- potassium nitrate-III: DFT (r2SCAN) (remark: signs depend on the cell's orientation) second-harmonic coefficient (d22) 1.60 pm/V, second-harmonic coefficient (d31) -0.19 pm/V, second-harmonic coefficient (d33) -0.18 pm/V
- KLiSi2O5 (space group P21): DFT (r2SCAN) (remark: signs depend on the cell's orientation) second-harmonic coefficient (d22) -0.22 pm/V, second-harmonic coefficient (d16) 0.18 pm/V, second-harmonic coefficient (d23) 0.10 pm/V, second-harmonic coefficient (d14) -0.08 pm/V
- SrCuPS4 (space group I-4): DFT (r2SCAN) (remark: signs depend on the cell's orientation) second-harmonic coefficient (d31) -34.7 pm/V, second-harmonic coefficient (d14) -13.4 pm/V
- Ag3VSeS3 (space group R3m): DFT (r2SCAN) (remark: signs depend on the cell's orientation) second-harmonic coefficient (d33) -9.93 pm/V, second-harmonic coefficient (d31) -1.97 pm/V, second-harmonic coefficient (d22) 1.92 pm/V
- cesium neodymium tetraphosphate (space group P21): DFT (r2SCAN) (remark: signs depend on the cell's orientation) second-harmonic coefficient (d22) -0.46 pm/V, second-harmonic coefficient (d23) 0.10 pm/V, second-harmonic coefficient (d16) -0.05 pm/V, second-harmonic coefficient (d14) 0.00 pm/V
- MgCd2Se3 (space group Imm2): DFT (r2SCAN) (remark: signs depend on the cell's orientation) second-harmonic coefficient (d31) -17.5 pm/V, second-harmonic coefficient (d32) 17.3 pm/V, second-harmonic coefficient (d33) 0.02 pm/V
- CaB2C6 (space group Fmm2): DFT (r2SCAN) (remark: signs depend on the cell's orientation) second-harmonic coefficient (d33) -551 pm/V, second-harmonic coefficient (d31) 504 pm/V, second-harmonic coefficient (d32) -4.13 pm/V
- IrSi3P2 (space group P1): DFT (r2SCAN) (remark: signs depend on the cell's orientation) second-harmonic coefficient (d22) 11.0 pm/V, second-harmonic coefficient (d23) 8.70 pm/V, second-harmonic coefficient (d31) 4.94 pm/V, second-harmonic coefficient (d32) 2.26 pm/V
- Ge(BF4)2 (space group C2): DFT (r2SCAN) (remark: signs depend on the cell's orientation) second-harmonic coefficient (d14) 0.52 pm/V, second-harmonic coefficient (d22) 0.36 pm/V, second-harmonic coefficient (d23) -0.30 pm/V, second-harmonic coefficient (d16) 0.11 pm/V
- BaP2O6 (space group P212121): DFT (r2SCAN) (remark: signs depend on the cell's orientation) second-harmonic coefficient (d14) 0.07 pm/V
- LiScAs2O7 (space group C2): DFT (r2SCAN) (remark: signs depend on the cell's orientation) second-harmonic coefficient (d22) 1.60 pm/V, second-harmonic coefficient (d14) 0.70 pm/V, second-harmonic coefficient (d23) -0.52 pm/V, second-harmonic coefficient (d16) 0.31 pm/V
- BaSrCu2Se2F2 (space group P4mm): DFT (r2SCAN) (remark: signs depend on the cell's orientation) second-harmonic coefficient (d31) -5.38 pm/V, second-harmonic coefficient (d33) -0.10 pm/V
- iodosyl trifluoride (space group P212121): DFT (r2SCAN) (remark: signs depend on the cell's orientation) second-harmonic coefficient (d14) 0.34 pm/V
- ordered W0.75Mo0.25Se2 (space group P-6m2): DFT (r2SCAN) (remark: signs depend on the cell's orientation) second-harmonic coefficient (d22) 5.94 pm/V
- CAs2O5 (space group P1): DFT (r2SCAN) (remark: signs depend on the cell's orientation) second-harmonic coefficient (d22) -2.64 pm/V, second-harmonic coefficient (d12) 2.08 pm/V, second-harmonic coefficient (d31) -1.56 pm/V, second-harmonic coefficient (d16) -1.47 pm/V, second-harmonic coefficient (d32) 1.22 pm/V, second-harmonic coefficient (d11) 1.22 pm/V
- Bi2TiO5 (space group Cmc21): DFT (r2SCAN) (remark: signs depend on the cell's orientation) second-harmonic coefficient (d32) -3.26 pm/V, second-harmonic coefficient (d33) 3.16 pm/V, second-harmonic coefficient (d31) -2.52 pm/V